Computed values

compound	case	functional	remark	gallium-71 quadrupolar coupling C_Q [MHz]	quadrupolar asymmetry
amorphous InGaZnO4 with a low mass density of 4.75 g cm⁻³	Ga atom (with a share of the trapped electrons; neighbours O at 1.85, 1.88 and 1.89 Å; nearest metal Zn at 2.45 Å; 4.6 Å from the defect) at interstitial H (charge -1; as a hydroxyl; nearest metals Zn at 2.6 Å, Zn at 2.7 Å, In at 3.0 Å, Ga at 3.5 Å and In at 3.8 Å)	LAK on r²SCAN geometries	such values missed their lab check; a learned potential made the glass; the structure isn't a minimum in HSE06; metals trap two of the electrons, and in HSE06 such forms are almost never as stable as charge +1; includes a lasting rearrangement of the glass	-17.3	0.33